Calculated properties

According to DFT-r2SCAN, monoclinic (P21/c) HfO2 with Al on 6.25% of cation sites and H on 3.12% of anion sites (unstressed, disorder represented by a single Hf30Al2O62H2 quasirandom cell) (remark: not checked against measurements) has a shortest edge of the pseudocubic cell of 5.117 Å, a middle edge of the pseudocubic cell of 5.141 Å and a longest edge of the pseudocubic cell of 5.281 Å.
At the r2SCAN+rVV10 level, a free-standing (100) film of 6 cation layers cut from cubic (fluorite, Fm-3m) CeO2 (at +2% biaxial strain, bare) (remark: not checked against measurements) shows an effective coordination number in cation layer 1 (counted from the surface, mean of both faces) of 5.1, an effective coordination number in cation layer 2 (counted from the surface, mean of both faces) of 7.4 and an effective coordination number in cation layer 3 (counted from the surface, mean of both faces) of 7.8.